Simulation summary

| crystal | method | auxiliary-field quantum Monte Carlo correction to the cohesive energy [eV/atom] |
|---|---|---|
| rhombohedral aluminium carbide | AFQMC on cohesion (against r²SCAN) | -0.03 |